Simulation summary

## CuGeAsTe (space group R3m, no. 160)
r²SCAN+SOC results
density of electronic states g(E) within roughly 0.2 eV on either side of the Fermi level: 0.252 states/eV per atom
Fermi velocity averaged over the Fermi surface: 4.059 10⁵ m/s